crystal	symmetry	experiment	functional	remark	result
AlCrW2O8	P2/c, No. 13	-	r²SCAN+U	-	maximum local moment m_max 2.44 μB; magnetization 0.00 T; energy advantage of parallel spin alignment over the best alternative arrangement -21 meV per magnetic atom
Sr3Ru4O12	I4/mmm	-	DFT (r2SCAN)	-	maximum local moment m_max 1.32 μB; magnetization 0.50 T; unsigned degree of spin polarisation at E_F 86 %; energy advantage of parallel spin alignment over the best alternative arrangement 7 meV per magnetic atom
MnBe2	P63/mmc	-	DFT (r2SCAN)	-	maximum local moment m_max 3.08 μB; magnetization 0.00 T; unsigned degree of spin polarisation at E_F 0.00 %; energy advantage of parallel spin alignment over the best alternative arrangement -226 meV per magnetic atom
Sc3VO6	Ibca, No. 73	-	r²SCAN+U	the magnetic order is undecided	maximum local moment m_max 1.55 μB; magnetization 0.00 T; energy advantage of parallel spin alignment over the best alternative arrangement -0.3 meV per magnetic atom
Mg15Hf48FeN16	Fmm2	-	DFT (r2SCAN)	-	maximum local moment m_max 2.67 μB; magnetization 0.00 T; unsigned degree of spin polarisation at E_F 0.00 %; energy advantage of parallel spin alignment over the best alternative arrangement -4 meV per magnetic atom
FeV2Se5	Cmcm, No. 63	-	r²SCAN+rVV10	the magnetic order is undecided	maximum local moment m_max 3.01 μB; magnetization 0.00 T; unsigned degree of spin polarisation at E_F 0.00 %
BiCu2O4	I41/a, No. 88	-	r²SCAN+rVV10	-	maximum local moment m_max 0.55 μB; magnetization 0.00 T
MoCrP2	P63/mmc, No. 194	-	DFT (r2SCAN)	-	maximum local moment m_max 2.51 μB; magnetization 0.00 T; unsigned degree of spin polarisation at E_F 0.00 %; energy advantage of parallel spin alignment over the best alternative arrangement -178 meV per magnetic atom
CrNi6Sn	P4/mmm, No. 123	-	DFT (r2SCAN)	-	maximum local moment m_max 2.36 μB; magnetization 0.27 T; unsigned degree of spin polarisation at E_F 47 %; energy advantage of parallel spin alignment over the best alternative arrangement 36 meV per magnetic atom
La2ZnSi	P21/m, No. 11	-	DFT (r2SCAN)	the magnetic order is undecided	maximum local moment m_max 0.07 μB; magnetization 0.02 T; unsigned degree of spin polarisation at E_F 39 %
Ti2Co7	Fmmm, No. 69	-	DFT (r2SCAN)	-	maximum local moment m_max 1.81 μB; magnetization 1.02 T; unsigned degree of spin polarisation at E_F 47 %; energy advantage of parallel spin alignment over the best alternative arrangement 72 meV per magnetic atom
BaSrNiWO6	P4/nmm	-	r²SCAN+U	-	maximum local moment m_max 1.71 μB; magnetization 0.00 T; energy advantage of parallel spin alignment over the best alternative arrangement -9 meV per magnetic atom
TmCrO3	Pnma	ordered moment = 2.58 μB (for Cr, 4.2 K)	r²SCAN+U+rVV10	4f moments left out	maximum local moment m_max 2.36 μB; magnetization 0.00 T; energy advantage of parallel spin alignment over the best alternative arrangement -22 meV per magnetic atom
Mn3FeGa4	P4/mmm, No. 123	-	DFT (r2SCAN)	the magnetic order is undecided	maximum local moment m_max 3.40 μB; magnetization 0.08 T; unsigned degree of spin polarisation at E_F 21 %; energy advantage of parallel spin alignment over the best alternative arrangement -65 meV per magnetic atom
Cs4Mn3Cl10	I4/mmm, No. 139	-	r²SCAN+U+rVV10	-	maximum local moment m_max 4.48 μB; magnetization 0.00 T; energy advantage of parallel spin alignment over the best alternative arrangement -32 meV per magnetic atom
Mn3N	P6322, No. 182	-	DFT (r2SCAN)	-	maximum local moment m_max 3.14 μB; magnetization 0.00 T; unsigned degree of spin polarisation at E_F 0.00 %; energy advantage of parallel spin alignment over the best alternative arrangement -102 meV per magnetic atom